Simulation summary

| compound | symmetry | theory | offset of the lowest direct gap above the band gap computed with DD-r²SCANH [eV] |
|---|---|---|---|
| ZrBaN₂ | P4/nmm | DD-r2SCANH with spin-orbit coupling | 0.00 |
| ordered Mg₀.₅Cd₀.₅Se | Pna2₁ | DD-r2SCANH with spin-orbit coupling | 0.00 |